Si in Fd-3m, under a constant hydrostatic pressure of 4 GPa, in tension along [111], other stresses relaxed, stress and strain counted from the hydrostatic state by r²SCAN → stiffness of the softest long-wavelength acoustic wave (at 17.5% tensile strain) 27.4 GPa
SiO2 in P3121, α-quartz structure, in tension along [2-1-10], other stresses relaxed by r²SCAN → stiffness of the softest long-wavelength acoustic wave (at 22.5% tensile strain) 22.2 GPa, stiffness of the softest long-wavelength acoustic wave (at 30% tensile strain) 15.0 GPa, stiffness of the softest long-wavelength acoustic wave (at 32.5% tensile strain) 16.4 GPa